Relaxed structures from a DFT study of the gas-phase oxidative addition Rh(CH2CHCH2)(CO)2 + CH4 → RhH(CH2CHCH2)(CH3)(CO)2

They can include metastable forms and fragments. Learned potentials proposed many of the starting structures.

A free molecule (6 C, 9 H, 2 O and 1 Rh atoms, singlet), relaxed in ωB97X-D3(BJ):
18
pbc="F F F"
Rh -0.065 -0.309 -0.268
C 1.707 1.01 -0.947
H 1.196 1.884 -1.36
H 2.505 0.588 -1.561
C 1.701 0.771 0.431
H 2.454 0.092 0.843
C 0.57 1.11 1.238
H 0.066 2.066 1.063
H 0.571 0.783 2.281
C -1.63 -1.171 0.863
H -1.536 -2.265 0.909
H -1.598 -0.781 1.89
H -2.616 -0.936 0.434
C -0.2 -1.652 -1.615
O -0.275 -2.496 -2.374
C -1.374 1.014 -0.992
O -2.197 1.715 -1.336
H 0.721 -1.422 0.499

A free molecule (6 C, 9 H, 2 O and 1 Rh atoms, singlet), relaxed in ωB97X-D3(BJ):
18
pbc="F F F"
Rh 0.113 0.114 -0.647
C 0.966 -1.305 1.035
H 2.032 -1.284 0.795
H 0.53 -2.292 1.208
C 0.311 -0.178 1.525
H -0.665 -0.326 1.994
C 0.679 1.159 1.152
H 1.74 1.425 1.115
H 0.028 1.969 1.493
C -1.93 0.237 -0.132
H -2.269 -0.711 0.316
H -2.076 1.048 0.596
H -2.57 0.452 -0.999
C -0.523 -1.041 -2.035
O -0.953 -1.695 -2.86
C 1.935 0.391 -1.341
O 2.952 0.633 -1.783
H -0.3 1.405 -1.43
